First-principles data

SiO2 on Si0.5Ge0.5(001) strained to Si, O vacancy (charge 0; 5.6 Å into the amorphous SiO2 from the interface; nearest its centre are Si at 1.3 Å, Si at 1.4 Å and O at 2.3 Å) in a stack
functional: PBEsol on HSE06 geometries
remark: atoms' shifts narrowly missed their lab check; one small model of the interface; the alloy is an ordered stand-in
initial-state Si 2p BE shift due to the defect for the atom with the lower of 2 distinct values 4.0 Å from its center: 0.00 eV
defect-induced Si 2p XPS binding energy shift in the initial-state approximation, averaged over the 2 atoms forming the higher-valued of 2 sets located 4.0 Å from the center of the defect: 0.12 eV